DFT results

WC predicts that LuSc5N6 (space group P-3m1) has a calculated VBM–CBM gap of 0.00 eV.

In experiments on unstrained YVO4 (I41/amd), the band gap is 3.8 eV. HSE06 hybrid DFT gives YVO4 (space group I41/amd) (+1.5% uniaxial strain along [001], other dimensions held) a calculated VBM–CBM gap of 4.39 eV.

HISS gives Hf$_5$S$_3$Se$_5$Te$_2$ (space group P3m1) (+4.5% biaxial strain parallel to (0001), zero out-of-plane strain) a calculated VBM–CBM gap of 0.85 eV.

HSE06 hybrid DFT predicts that GaPd$_2$Zr (space group Fm$\bar{3}$m) has a calculated VBM–CBM gap of 0.00 eV.

HSE06 hybrid DFT predicts that CdMgO$_2$ (space group R3m) has a calculated VBM–CBM gap of 2.00 eV.

HSE06 hybrid DFT predicts that HgO$_6$Ta$_2$ (space group Imm2) has a calculated VBM–CBM gap of 3.28 eV.

HSEsol predicts that Hf2Si (space group I4/mcm) (-1.2% biaxial strain in the (001) plane) has a calculated VBM–CBM gap of 0.00 eV.

HSEsol predicts that Zn4SnS5 (space group I4/mmm) has a calculated VBM–CBM gap of 0.00 eV.

HSE06 hybrid DFT predicts that KNaS (space group P4/nmm) has a calculated VBM–CBM gap of 3.52 eV.

HSEsol gives Cd$_3$HgSe$_4$TeZn (space group Cm) a calculated VBM–CBM gap of 1.02 eV.

optB86b-vdW gives tetragonal CdPt₅As (space group P4/mmm, no. 123) (with the lattice vectors of CdPt₅P) a calculated VBM–CBM gap of 0.00 eV.

HISS+SOC predicts that Pt$_2$Ta (space group I4/mmm) has a calculated VBM–CBM gap of 0.00 eV.